Simulation summary

| Crystal | Space group | System | Functional | Ionization energy [eV] |
|---|---|---|---|---|
| CsCaBr<sub>3</sub> (cesium calcium bromide) | Cmcm, No. 63 | (100) slab, 8.6 Å film | hybrid DFT (HSE06) | 6.61 |
| CsBF4 | Pnma | (001) surface, 11.5 Å film | DFT (r2SCAN) | 8.91 |
| InAlS<sub>2</sub> | Ima2, No. 46 | (010) slab, 18.0 Å film | DFT (r2SCAN) | 5.19 |
| Sb<sub>4</sub>S<sub>3</sub>Te<sub>3</sub> | P2/m, No. 10 | sheet, 2 layers | rMS-RPBEl | 4.78 |